Simulation summary

## LiCuGa2Se4 (I-42m)
hybrid DFT (HSE06) results
effective mass of electrons: 0.16 m_0

## monoclinic Mg6Te5Se (C2/m)
hybrid DFT (HSE06) results
remark: doubtful
effective mass of electrons: 0.23 m_0

## monoclinic Zn8Te3Se5 (Cm)
r2SCAN+D3(BJ) results
effective mass of electrons: 0.21 m_0

## NaSnBr3 (Cmc21)
hybrid DFT (HSE06) results
effective mass of electrons: 0.57 m_0

## orthorhombic Rb2MgZnAu2Te4 (C222)
DFT (r2SCAN) results
effective mass of electrons: 0.27 m_0

## orthorhombic copper zinc silicon selenide (Cu2ZnSiSe4) (Fmm2)
DFT (PBEsol) results
effective mass of electrons: 0.07 m_0

## cubic LiSr4B3N6 (Im-3m)
DFT (r2SCAN) results
effective mass of electrons: 0.39 m_0

## orthorhombic Ba4Mg4AsP3O2 (Amm2)
DFT (r2SCAN) results
effective mass of electrons: 0.24 m_0

## monoclinic Al3GaBP5 (Cm)
DFT (r2SCAN) results
effective mass of electrons: 0.35 m_0

## monoclinic ZrSSe (P2/m), sheet, 1 layer
r2SCAN+D3(BJ) results
effective mass of electrons: 0.42 m_0

## tetragonal In2BP3 (I-4m2)
PBEsol+D3 results
remark: doubtful
effective mass of electrons: 0.28 m_0

## monoclinic Mo2SeTe3 (C2/m)
DFT-LDA results
remark: doubtful
effective mass of electrons: 0.57 m_0

## monoclinic Mg4NbSbAs6 (Cm)
DFT (r2SCAN) results
remark: doubtful: the gap is so narrow that the bands may be inverted
effective mass of electrons: 0.49 m_0

## tetragonal Hf2Ni2GaBi (I-42d)
DFT (r2SCAN) results
effective mass of electrons: 0.55 m_0

## rhombohedral ZnHfO3 (R3c)
DFT-LDA results
effective mass of electrons: 0.39 m_0

## InAl2AsSb2 (Imm2)
DFT (r2SCAN) results
remark: doubtful
effective mass of electrons: 0.09 m_0